r2SCAN run on MgCs2HF3 (space group Immm) finished: Mg quadrupolar coupling constant CQ (absolute value) = 9.05 MHz, max. NQR freq. (Mg) = 2.66 MHz, Vzz(H) = 0.34 ×10²¹ V/m², EFG asymmetry parameter η at the H site = 0.04, H quadrupolar coupling constant CQ (absolute value) = 0.024 MHz, max. NQR freq. (H) = 0.018 MHz
r2SCAN+rVV10 run on LuOI (space group P4/nmm) finished: O quadrupolar coupling constant CQ (absolute value) = 0.351 MHz, max. NQR freq. (O) = 0.105 MHz, Vzz(I) = -5.63 ×10²¹ V/m², EFG asymmetry parameter η at the I site = 0.00, I quadrupolar coupling constant CQ (absolute value) = 93.7 MHz, max. NQR freq. (I) = 28.1 MHz
r2SCAN run on CrOSe (space group C2/m) finished: O quadrupolar coupling constant CQ (absolute value) = 1.13 MHz, max. NQR freq. (O) = 0.298 MHz, Vzz(Se) = 47.0 ×10²¹ V/m², EFG asymmetry parameter η at the Se site = 0.15
r2SCAN+rVV10 run on MgBeTe2 (space group I-42d) finished: Be quadrupolar coupling constant CQ (absolute value) = 0.026 MHz, max. NQR freq. (Be) = 0.013 MHz, Vzz(Te) = -9.13 ×10²¹ V/m², EFG asymmetry parameter η at the Te site = 0.76
r2SCAN+rVV10 run on Sr5Bi2As (space group Pnma) finished: As quadrupolar coupling constant CQ (absolute value) = 39.5 MHz, max. NQR freq. (As) = 19.7 MHz
r2SCAN run on IrSrGe (space group P-6m2) finished: Ge quadrupolar coupling constant CQ (absolute value) = 56.5 MHz, max. NQR freq. (Ge) = 9.42 MHz
r2SCAN run on In2ZnPt2 (space group P-3m1) finished: In quadrupolar coupling constant CQ (absolute value) = 197 MHz, max. NQR freq. (In) = 32.9 MHz
r2SCAN run on La3Mg3IrAu2 (space group P-62m) finished: Mg quadrupolar coupling constant CQ (absolute value) = 5.21 MHz, max. NQR freq. (Mg) = 1.51 MHz